DFT results

| crystal | symmetry | case | theory | result |
|---|---|---|---|---|
| AsB3P2(11-20) slab | P3m1 | film 9.8 angstroms in thickness | HSE06 | computed smallest direct gap 1.667 eV |
| Zn3Ta2O8 | C2/c | Co substituting for Zn (site 1 of 2), 1 in 6 | PBEsol | net spin moment of the cell 3 μB; largest spin moment on one atom 2.489 μB |